First-principles data

At the PBEsol on HSE06 geometries level, a vacancy of Sn in rutile SnO2 [P42/mnm] (charge -2, spin 1, about Ci symmetry, nucleus: Sn with 6 O at 1.97 to 2.11 Å, 3.41 Å from the atom with the most spin, mean of 2 alike) (remark: this charge is never the stable one; the isotropic part lacks core polarization) shows an isotropic ¹¹⁹Sn hyperfine coupling a of 32.3 MHz and an axial ¹¹⁹Sn hyperfine coupling b (A∥ = a + 2b) of -0.52 MHz.